DFT results

Within SCAN, SiGeC2 (Cm) (remark: doubtful: it includes the strain energy of another functional's geometry) is found to have a ΔH_mix relative to SiC (P63mc) and GeC (P63mc) of 8.070 meV atom⁻¹.

ordered Si0.25Ge0.75C (#8) was studied in GFN1-xTB (tight binding) (remark: doubtful: it includes the strain energy of another functional's geometry), where its ΔH_mix relative to SiC (P63mc) and GeC (P63mc) equals -57.83 meV atom⁻¹.